Computed values

formula & symmetry & functional & formation energy from the elements [eV atom⁻¹] \\
\hline
ordered AlSe$_{0.75}$S$_{0.25}$ & Cm & rVV10 & -0.8 \\